Simulation summary

| Formula | Symmetry | Method | Formation energy from the elements [eV atom⁻¹] | measured |
|---|---|---|---|---|
| LaYNi2O6 | P21 | r2SCAN meta-GGA | -2.49 | - |
| CoAsTe | Pmn21 | DFT (PBE) | -0.24 | - |
| BiBr3 | #167 | r2SCAN+D4 | -0.80 | BiBr3 (P21/c): formation enthalpy -276.1 kJ/mol (298 K) |
| Fr5Zr2Br2F11 | C2/m | r2SCAN meta-GGA | -3.33 | - |
| CsAuSn2Sb | #107 | r2SCAN meta-GGA | -0.29 | - |
| Ca4Au5Cd3 | #6 | r2SCAN meta-GGA | -0.70 | - |
| Fe2Sc3B3O12 | #230 | r2SCAN+U | -2.84 | - |
| Cs2Co2O5 | #64 | r2SCAN+U | -1.20 | - |
| AlBO3 | #15 | DFT (PBE) | -2.63 | - |
| RbAcSnO4 | #107 | r2SCANh | -2.46 | - |
| K4V5O14 | #5 | r2SCAN meta-GGA | -2.54 | - |
| CsAuO2 | #122 | r2SCAN meta-GGA | -0.86 | - |
| Gd2Au | #62 | r2SCAN meta-GGA | -0.62 | - |
| TbPdSb | #216 | DFT (PBE) | -1.12 | - |
| LiAgIn2Se4 | Pmn21 | r2SCAN+rVV10 | -0.76 | - |
| CsNaMoO4 | #33 | r2SCANh | -2.22 | - |